Task: estimate the SevenNet-l3i5 (machine-learned potential) result for MgO in Fm-3m.
Answer: ΔE relative to R3̄m -53.35 meV/atom